Simulation summary

Calculations on Zn$_2$ScAsO$_6$ in C2/c with r2SCAN meta-GGA yield an electron density of states mass of 0.38 m_e, an effective density of conduction states at 300 K of 5.8e+18 per cm³, a distance to the next conduction band of 1.37 eV, a hole mass of 3.0 m_e, a hole density of states mass of 11 m_e and an effective density of valence states at 300 K of 8.7e+20 per cm³.
Calculations on Lu$_2$WO$_6$ in P2/c with r2SCAN meta-GGA yield an electron density of states mass of 6.3 m_e, an effective density of conduction states at 300 K of 4e+20 per cm³, a distance to the next conduction band of 0.00 eV, a hole mass of 7.0 m_e, a hole density of states mass of 8.8 m_e and an effective density of valence states at 300 K of 6.6e+20 per cm³.
Calculations on Fe$_2$NiPdN in P4/mmm with r2SCAN meta-GGA yield a states at the Fermi level of 0.63 per eV per atom.
Calculations on MgIn$_2$S$_4$ in I$\bar{4}$2m with r2SCAN+rVV10 yield a field gradient Vzz (Mg) of -0.098 ×10²¹ V/m², a field gradient's asymmetry (Mg) of 0.00, a quadrupole coupling size (Mg) of 0.469 MHz, a highest NQR line (Mg) of 0.141 MHz, a field gradient Vzz (In) of -0.51 ×10²¹ V/m² and a field gradient's asymmetry (In) of 0.00.
With r2SCAN meta-GGA, we obtain for Ti$_8$NiSn$_2$ in Cm an energy of formation of -0.26 eV per atom.
With r2SCAN meta-GGA, we obtain for Ba$_3$PbCl$_4$F$_4$ in P4mm a calculated least direct gap with spin-orbit coupling of 4.28 eV.
Calculations on Ni$_2$Si in P4/nmm with r2SCAN meta-GGA yield an interband ε2 (3 eV) of 11 and an interband ε2 (5 eV) of 11.
Calculations on Sc$_4$PdGa$_3$ in P4/mmm with r2SCAN meta-GGA yield a states at the Fermi level of 0.38 per eV per atom.
With r2SCAN meta-GGA, we obtain for Sr2PtZn3Ga4 in P-4m2 a unscreened plasma energy of free electrons of 5.48 eV, a least unscreened plasma energy over polarisations of 3.87 eV, a lowest plasmon of 12.44 eV, a plasmonic quality −ε1/ε2 at 633 nm of 0.88, a sunlight absorbed by an opaque piece of 33 % and a daylight through a 10 nm film of 33 %.
With r2SCAN meta-GGA, we obtain for Ca$_2$Mg$_3$Au$_2$ in C2/m an interband ε2 (0.5 eV) of 76, an interband ε2 (0.75 eV) of 70, an interband ε2 (1 eV) of 44, an interband ε2 (1.25 eV) of 25, an interband ε2 (1.5 eV) of 17 and an interband ε2 (2 eV) of 11.
With r2SCAN+U, we obtain for PbCo$_2$(HPO$_4$)(PO$_4$)(OH)·H$_2$O in P2$_1$/m an other spins edge below the valence band top of 0.00 eV and an other spins edge above the conduction band bottom of 0.18 eV.
With r2SCAN+U, we obtain for K$_3$ZnNi$_2$F$_9$ in P4/mmm a hole mass (in the ab plane) of 0.82 m_e.
Calculations on K2Zn2O3 in C2/m with r2SCAN with spin–orbit coupling yield a valence spin splitting of 0.00 meV, a valence spin splitting coefficient α of 0.00 eV Å, a conduction spin splitting of 0.00 meV and a conduction spin splitting coefficient α of 0.00 eV Å.
Calculations on Pd$_5$ZnAs in P4/mmm with r2SCAN meta-GGA yield an interband ε2 (0.5 eV) of 17, an interband ε2 (0.75 eV) of 26, an interband ε2 (1 eV) of 33, an interband ε2 (1.25 eV) of 39, an interband ε2 (1.5 eV) of 35 and an interband ε2 (2 eV) of 23.
With r2SCAN+rVV10, we obtain for La6SbP2Te3 in C2/m an interband ε2 (3 eV) of 7.4 and an interband ε2 (5 eV) of 8.6.
With r2SCAN+rVV10, we obtain for CsPaOSe$_2$ in P2$_1$/m an energy above hull of 36 meV/atom, a cohesive energy of 5.38 eV/atom, a density of 5.62 g/cm³ and a formation energy with spin-orbit coupling of -2.216 eV/atom.
With r2SCAN+U, we obtain for K2CoCl2F2 in C2/m a field gradient Vzz (K) of 1.00 ×10²¹ V/m², a field gradient's asymmetry (K) of 0.39, a quadrupole coupling size (K) of 1.46 MHz, a highest NQR line (K) of 0.747 MHz, a field gradient Vzz (Co) of 10.2 ×10²¹ V/m² and a field gradient's asymmetry (Co) of 0.42.
With r2SCAN meta-GGA, we obtain for Sc$_6$Ir$_5$Ag in Immm an electrons per atom (filled shells, Sc 3d) of 1.9, a band centre from the Fermi level (filled shells, Sc 3d) of -2.80 eV, an electrons per atom (filled shells, Ir 5d) of 8.1, a band centre from the Fermi level (filled shells, Ir 5d) of -2.98 eV, an electrons per atom (filled shells, Ag 4d) of 9.7 and a band centre from the Fermi level (filled shells, Ag 4d) of -5.78 eV.
With r2SCAN+U, we obtain for Li2MnCl4 in Imma a mean Bader charge (Li) of 0.91 e, a mean Bader charge (Mn) of 1.46 e and a mean Bader charge (Cl) of -0.82 e.
Calculations on Na$_2$PmDyTe$_4$ in P2/m with HSE06 hybrid DFT (remark: 4f levels left out) yield a calculated band gap of 1.72 eV.
Calculations on CrAmI6 in C2/m with r2SCAN+U+rVV10 yield a calculated whole band gap of the insulating spin of 2.67 eV.
Calculations on Cs$_3$Pb$_2$F$_9$ in P$\bar{3}$m1 with r2SCAN meta-GGA yield a states at Fermi level with spin-orbit coupling of 0.02 per eV per atom.
Calculations on LaAu2As2 in Cmcm with r2SCAN meta-GGA yield a reflectance (450 nm) of 49 %, a reflectance (550 nm) of 49 %, a reflectance (633 nm) of 53 % and a reflectance (650 nm) of 52 %.
Calculations on Cs3RuF6 in C2/m with r2SCAN meta-GGA yield an energy above hull of 13 meV/atom, a cohesive energy of 3.97 eV/atom and a density of 4.73 g/cm³.